Crystal  Space group  Case  Functional  Remark  Result
baddeleyite-type hafnia  -  Sc–Zr complex (Sc_{Hf}–Zr_{Hf}), charge +1, spin 1, about C1 symmetry, nucleus: Sc with 7 O at 2.11 to 2.21 Å, part of the defect, 2.16 Å from the atom with the most spin  PBEsol on HSE06 geometries  not checked against measurements; the sign means little, as η is near 1  ⁴⁵Sc quadrupolar coupling constant C_Q 7.67 MHz
quartz (silicon dioxide)  P3_221, #154  Zr–vacancy complex (Zr_{Si}–Vac_{Si}), N↑ − N↓ equivalent to 0 μB at q = -2 and 1 μB at q = -3, higher-lying local minimum at q = -2  HSE06 hybrid DFT  it has rearranged away from the named sites; the same atoms are lower as another defect; a lower electronic state was found; one charge is never the lowest (negative U); an unsure charge correction; one vibration describes it poorly; such barriers missed their lab check, and real ones can be far lower  electron capture barrier E_b (classical, CCD, initial charge state q = -2) 0.13 eV; activation barrier for capture of an electron at charge -2, Marcus model 0.02 eV